DFT results

Compound  Symmetry  Case  Functional  Remark  Result
Ti2Si3  P63/mmc  -  PET-OMat-S (machine-learned potential)  -  incompressibility 109 GPa
Ga2SeTe  Pm, monoclinic  -  MS-B86bl  doubtful: it includes the strain energy of another functional's geometry  mixing energy relative to GaSe and GaTe in the R3m structure 12.80 meV atom⁻¹
AlC2V4Zn  P-6m2, hexagonal  -  PET-OMat-S (machine-learned potential)  -  C44 113.7 GPa; Poisson's ratio (Voigt–Reuss–Hill average) 0.220; aggregate compressional wave velocity V_P 7.325 km/s; polycrystalline transverse sound velocity 4.389 km/s; Θ_D (elastic) 631.0 K
BeMg3S4  I-42m, tetragonal  -  DFT (PBEsol)  -  frequency of the lowest Γ-point optical mode (negative values denote imaginary frequencies) 127.7 cm^-1; one-third of the trace of the high-frequency dielectric tensor 4.480; orientationally averaged refractive index in the long-wavelength limit 2.117; birefringence n_∥ − n_⊥ relative to the optic axis -0.004
Au2LaPb2  I4/mmm, tetragonal  -  r2SCAN meta-GGA  -  cell volume per atom 27 Å³ per atom
Cd4S2SeTe  I-4  -  rSCAN  -  cell volume per atom 29 Å³ per atom
Br2GaI  P-1, triclinic  at p = 2 GPa  r2SCAN+D3(BJ)  -  a-axis lattice constant 6.641 Å; unit-cell parameter b 6.669 Å; unit-cell edge length c 7.380 Å; D_calc 4.794 g/cm³; mean nearest-neighbor separation 2.358 Å
Be2PbS3  P-3m1, trigonal  -  HSE06 hybrid DFT  -  DOS near E_F (about ±0.2 eV) 0.042 states/eV per atom
La2YMg  Pmmm  -  AM05  -  ΔE_f 0.0 eV/atom
N2SnTi3  P63/mmc, hexagonal  -  DFT (PBEsol)  -  incompressibility 178 GPa
Al2AsInSb2  Cm, monoclinic  -  HSE06 hybrid DFT  -  cell volume per atom 29 Å³ per atom
IrTe2Tl  P-3m1, trigonal  -  optB88-vdW  -  incompressibility 50 GPa
Pb3Sn2SeTe4  I4mm  at 3 GPa  DFT (PBEsol)  without LO-TO splitting  highest optical phonon frequency at Γ 130 cm^-1
BHfInTi2  P4/mmm, tetragonal  -  DFT (PBEsol)  -  incompressibility 134 GPa
AlIn2P3  P-3m1, trigonal  (0001) in-plane biaxial strain of -1%  HSE06 hybrid DFT  -  calculated energy band gap 0.0 eV
Ge3PbSi3Sn  Pm, monoclinic  -  HSE06 hybrid DFT  -  ΔE_f 0.2 eV/atom